Simulation summary

r2SCAN run on La₂TiNbO₃N₃ in #4, (111) surface plane finished: γ_surf = 1.3 J/m2
r2SCAN+rVV10 run on Cs₄Te₂Se₃S in #1, (110) surface plane finished: γ_surf = 0.3 J/m2